First-principles data

Sr2Pd6Ge [C2/m], (001) surface by r²SCAN => vacuum work function 4.40 eV
TbNi4Cu [Cmmm] by PBEsol => ΔHf -0.30 eV/atom
InGeTe [R-3m, rhombohedral] by HSE06 => Eg (HSE06, freestanding monolayer) 0.64 eV
Mg3V2O8 [Cmce, orthorhombic], Li substituting for Mg (Li(Mg)) by the study of a defect (r2SCAN, along one configuration coordinate) => Huang–Rhys parameter S of the defect center 15.1, room-temperature linewidth of the acceptor emission band 0.74 eV
CuZn3InS5 [Cm, monoclinic], (40-1) face by r²SCAN (remark: may be polar) => surface energy per unit area 0.65 J/m²
Hg2CdTe2S [Cmc21, orthorhombic] by HSE06 => calculated smallest direct gap 0.66 eV
La3AuO [Pnma, orthorhombic], (031) face by r²SCAN => surface energy per unit area 0.88 J/m²
CaMg2Bi2 [P-3m1] by DD-r2SCANH with spin-orbit coupling => calculated Eg 0.85 eV
CeRuAsN [P4/nmm, tetragonal] by r²SCAN => proportion of the equilibrium crystal habit covered by {001} faces 12 %
Ti3Sn [Cmcm, orthorhombic] by r²SCAN => particle elongation (Gibbs–Wulff construction) 1.12, flatness of the minimum-surface-energy crystal shape 1.019, fraction of the Wulff shape covered by the predominant {hkl} family 28 %, Wulff-averaged surface energy 1.60 J/m², formation energy at a particle size of 5 nm -0.107 eV/atom, sphericity of the Wulff shape 0.94
magnesite (MgCO3) by r2SCAN+U => magnetic moment 0.00 μ_B/atom
BaLa2O4 [Fd-3m, cubic] by r2SCAN+rVV10 => crystal density 5.57 g/cm³, signed distance to the hull of all other phases (positive above) 46 meV atom⁻¹, cohesive energy per atom 6.60 eV/atom
ordered Mg0.5Cd0.5S [I-42d, tetragonal], (110) face by band alignment in G0W0 (on r2SCAN's bands) => E_vac − E_VBM at the G0W0 level 7.73 eV, one-shot GW electron affinity at the most stable facet 3.87 eV
CeNiSi2 [Cmcm, orthorhombic] by r2SCAN+rVV10 => magnetic moment 0.00 μ_B/atom
Fe2VSe3 [Cmcm, orthorhombic] by r²SCAN => crystal density 6.12 g/cm³, cohesive energy per atom 4.12 eV/atom, N(EF) 0.34 per eV per atom
Zn4Sn3MoP16O48 [P1, triclinic] by PBE0 (remark: the magnetic order is undecided) => magnetic moment 0.06 μ_B/atom